When orthorhombic Mo2IrNi (Pmmm) is calculated with PET-OMAD-S (machine-learned potential), the bulk modulus is 278 GPa.
We ran LDA on monoclinic Ag2HgGeS2Te2 (C2) and found that its bulk modulus is 51 GPa.
We ran PBEsol on orthorhombic Ga2BiSbO8 (Immm) and found that its bulk modulus is 180 GPa.
We ran PET-OMat-S (machine-learned potential) on monoclinic Ba2SrMg2As4 (C2/m) and found that its bulk modulus is 39 GPa.
When tetragonal Ir2ZnGa (P4/mmm) is calculated with MACE-MPA-0 (machine-learned potential), the bulk modulus is 227 GPa.
We ran PET-OMat-S (machine-learned potential) on trigonal Ni2CuMg3 (P-3m1) and found that its bulk modulus is 84 GPa.
When rhombohedral VNb4 (R-3m) is calculated with PBEsol, the bulk modulus is 183 GPa.
When orthorhombic Rh2Sn3Pb (Fmm2) is calculated with PBEsol, the bulk modulus is 118 GPa.
We ran PBEsol on orthorhombic LaMgZn2 (Amm2) and found that its bulk modulus is 44 GPa.
We ran LDA on trigonal LiZnSBr (P3m1) and found that its bulk modulus is 49 GPa.
When AsSe2S3F (P1) is calculated with r2SCAN+D3(BJ), the bulk modulus is 14 GPa.
We ran SevenNet-0 (machine-learned potential) on trigonal SrCa2N2 (P-3m1) and found that its bulk modulus is 72 GPa.
We ran PET-OMAD-S (machine-learned potential) on tetragonal TiCuGa2 (P4/mmm) and found that its bulk modulus is 113 GPa.
We ran PET-OMAD-S (machine-learned potential) on hexagonal CsAlSi (P-6m2) and found that its bulk modulus is 30 GPa.
We ran MACE-MPA-0 (machine-learned potential) on Pt2AuAl (P4/mmm) and found that its bulk modulus is 202 GPa.
We ran PBEsol on tetragonal LaTi2Si2N (I4/mmm) and found that its bulk modulus is 118 GPa.
We ran PBEsol on orthorhombic Mg3Se2Te (Imm2) and found that its bulk modulus is 43 GPa.
We ran PBEsol on orthorhombic GaAlNP (P222_1) and found that its bulk modulus is 121 GPa.
When triclinic RbCdAsBr3Cl3 (P1) is calculated with HSE06, the bulk modulus is 14 GPa.
We ran PET-MAD-S 1.6 (machine-learned potential) on rhombohedral BaPbF6 (R-3) and found that its bulk modulus is 42 GPa.
When monoclinic PbCd3Se4 (Cm) is calculated with PET-OMAD-S (machine-learned potential), the bulk modulus is 33 GPa.
When tetragonal CaRhAlSi2 (I-4m2) is calculated with MACE-MPA-0 (machine-learned potential), the bulk modulus is 114 GPa.
When cubic RbLiSO4 (F-43m) is calculated with MACE-MPA-0 (machine-learned potential), the bulk modulus is 45 GPa.
When tetragonal RbNa2TeF (P4/mmm) is calculated with PBEsol, the bulk modulus is 26 GPa.